Calculated properties

Formula & System & Theory & Remark & Result \\
\hline
reaction CH2CO* → CH2* + CO* on Si-terminated MnP-type RhSi(011) (b < a < c) with 15.2 Si per nm² preadsorbed & 1.58 nm² of surface per periodic cell & rev-vdW-DF2 & not checked against measurements; an adsorbed state may be short-lived; the surface itself rearranges & reaction energy for separately adsorbed reactants and products 0.18 eV \\
polar orthorhombic (Pca21) Hf0.75Zr0.25O2 with Sc on 12.5% of the cation sites and compensating vacancies on 3.12% of the O sites & zero external stress, single Hf21Zr7Sc4O62 SQS cell, lowest-lying free (unconstrained) switching path found, 32-f.u. cell & DFT-LDA & not checked against measurements & ferroelectric switching barrier 18.4 meV per formula unit \\